DFT results

| crystal | symmetry | case | functional | result |
|---|---|---|---|---|
| In5GaN4As2 | P1, no. 1 | germanium at the arsenic position (next to 1 Ga and 3 In), site fraction 1/4 | HSE12 | density of states within about 0.4 eV of the Fermi level 0.038 states/eV per atom |
| Ba6O5F | C2/m | (010) surface, 11.6 Å film | optB88-vdW | calculated band gap 0.0 eV |
| Sc4InN3 | P63/mmc, no. 194 | neutral nitrogen vacancy (site 2 of 2), 48-site supercell | r2SCAN | density of states within about 0.4 eV of the Fermi level 0.295 states/eV per atom |
| (100)-oriented HfNbAg surface | P4/nmm, no. 129 | film thickness 8.5 Å | PBEsol | work function 3.8 eV |